Computed values

| compound | symmetry | system | theory | remark | result |
|---|---|---|---|---|---|
| Pd2NiGe4 | R-3m | - | PET-OMat-S (machine-learned potential) | - | E_f -0.25 eV per atom |
| barium cobalt tantalum oxide BaCoTaO5 | C2/c | (110) face, film 10.6 angstroms in thickness | vdW-DF-C09 | doubtful: it includes the strain energy of another functional's geometry | surface energy per unit area 0.94 J/m^2 |
| rubidium chromium chloride Rb2CrCl4 | I4/mmm | (100) face, film 5.0 angstroms in thickness | r²SCAN | - | calculated bandgap 0.73 eV |
| ZrNi2Si2 | I4/mmm | Ti substituting for Zr, 1 in 5 | r²SCAN | - | ΔE_sub 1.11 eV |
| Pb4CdS5 | Immm | (100) surface, 6.1 Å film | GGA-PBEsol | - | work function 4.47 eV |
| yttrium sulfide Y8S7 | I4/mmm | Sc at the Y position (Sc_{Y}) (6-fold site), on 1 of 16 sublattice sites | HSE | - | calculated E_LUMO − E_HOMO 0.000 eV |
| intermetallic BaCaLa | P4/nmm | - | GGA-PBEsol | - | E_f 0.06 eV per atom |
| intermetallic Ba3CuIn | C2/m | (010) face, film 8.6 angstroms in thickness | GGA-PBEsol | - | surface energy per unit area 0.36 J/m^2 |